GeSb<sub>2</sub>Te<sub>4</sub>, Pb substitutional on Sb (site 2 of 2) in a sheet, 12.5% Pb substitution; HSE06; calculated largest E<sub>g</sub> near the Fermi energy 0.596 eV; calculated HOMO-LUMO energy gap ΔE<sub>HL</sub> 0.000 eV; total magnetization of the cell 1 Bohr magnetons; maximum local spin moment 0.066 Bohr magnetons